Simulation summary

Formula	System	Method	Remark	Stable charge with the Fermi level at the VBM of amorphous InGaZn4O7 [e]	Stable charge with the Fermi level at the CBM of amorphous InGaZn4O7 [e]
F_i near the a-Al2O3/a-InGaZn4O7 interface	0.3 Å into amorphous Al2O3 from interface 1, bonded to 2 Al at charge +3 and to 1 Al + 1 Zn at charge -1	HISS	one site in one model; shallow levels aren't counted; includes a wider rearrangement of the stack; a charge that is stable in HSE06 wasn't tried in r2SCAN; the defect moves or rebonds away from this site; its depth differs with its charge	3	-1